hcp Ru in P63/mmc, Lu substituting for Ru, 1 in 36; AM05; density of states within about 0.4 eV of the Fermi energy 0.847 states/eV per atom